Calculated properties

Compound	Space group	Theory	Lightness (L*)	a*	Yellowness (b*)	Chroma C*
PtIn6Ge2	P-62m	DFT (r2SCAN)	89	-1	0.00	1
CsKBiO$_{3}$	C2/c	DFT (r2SCAN)	40	-4	-3	5